r²SCAN+rVV10 predicts that a C atom (bonded to 3 H and In; C-In 2.14 Å) of intact adsorbed InMe3 on AlN(0001) with 0.75 F per top-layer Al atom (adsorbed at an areal density of 1.00/nm²) (remark: the slab has an unscreened polarization field; partly dissociated, with a bond stretched by over 18%; at best metastable, as a reacted form is lower; a bond of the surface opens) has a shortest bond length C-H of 1.09 Å, a longest bond length C-H of 1.10 Å and a height above the adsorbate-free surface's top heavy atom of 0.5 Å.
r²SCAN+rVV10 gives a C atom (bonded to 2 H, C and Ga; one of 2 alike) of intact adsorbed GaEt3 on amorphous Al2O3 with 7.2 F per nm² (coverage 0.90 per nm²) (remark: one small patch, and a learned potential made the glass; the surface is metastable, as it has a lower form; a bond of the surface opens) a shortest bond length C-H of 1.09 Å, a longest bond length C-H of 1.10 Å, a bond length C-C of 1.53 Å, a bond length C-Ga of 1.95 Å and a height above the adsorbate-free surface's top heavy atom of 0.7 Å.